DFT results

At the DFT (PBEsol) level, the (0001) surface of β-Ge3N4 (P63/m) (4.7 Å film) shows an E_vac − E_CBM of 5.82 eV.

According to DFT (PBE), a (111)-oriented surface of diamond cubic elemental silicon (H-terminated 6.3 Å slab) has an E_vac − E_CBM of 3.50 eV.

At the DFT (PBEsol) level, the (11-20) surface of InScO3 (P3m1) (10.1 Å film) shows an E_vac − E_CBM of 2.63 eV.

According to DFT (PBE), the (11-20) surface of hexagonal-diamond Ge (P63/mmc) (4.0 Å film, hydrogen-capped) has an E_vac − E_CBM of 2.40 eV.